DFT results

Crystal  Space group  Theory  Mean imaginary part of the interband dielectric function from 800 to 2500 nm
Sc2Pd4Au3  C2/m  r2SCAN  29